{"formula": "CaCuP2", "case": "(100) film, about 10 Å thick (on the ordered crystal's own axes), with Y for the outermost Ca", "xc": "r2SCAN", "net magnetic moment μ [μB per atom]": 0.02}
{"formula": "In3AlGaP5", "sg": "Pm", "xc": "PBEsol", "formation energy [eV per atom]": -0.28}
{"formula": "tetragonal MnLaSiN", "sg": "P4/nmm", "case": "vanadium incorporated on the Mn sublattice, on 1 of 8 sublattice sites", "xc": "r2SCAN", "remark": "doubtful", "average DOS within approximately ±0.4 eV of the Fermi level [states/eV per atom]": 0.443, "electron spin polarization in an energy window around EF [%]": -20.16, "net spin magnetic moment per cell [μB]": 13.98, "largest local spin magnetic moment μ_spin [μB]": 3.291}
{"formula": "CoPt6Ni5", "sg": "P4/mmm", "case": "neutral Ni vacancy (site 2 of 3), 48-atom cell", "xc": "r2SCAN+rVV10", "average DOS within approximately ±0.4 eV of the Fermi level [states/eV per atom]": 0.950, "electron spin polarization in an energy window around EF [%]": -58.04, "net spin magnetic moment per cell [μB]": 34.99, "largest local spin magnetic moment μ_spin [μB]": 2.228}
{"formula": "orthorhombic Mo2STe3", "sg": "Pmn2_1", "xc": "rev-vdW-DF2", "formation energy [eV per atom]": -0.43}
{"formula": "monoclinic rubidium indium phosphide (RbInP)", "sg": "C2/m", "case": "(010) surface plane, 4.2-Å-thick slab", "xc": "HSE06", "computed band gap [eV]": 0.86}
{"formula": "hexagonal Nb6CN5", "sg": "P-6m2", "case": "P incorporated on the N sublattice (site 2 of 3), on 1 of 20 sublattice sites", "xc": "r2SCAN", "substitution energy [eV]": 2.86}
{"formula": "monoclinic Ga6NSb3As2", "sg": "Pm", "xc": "PBEsol", "computed band gap [eV]": 0.00}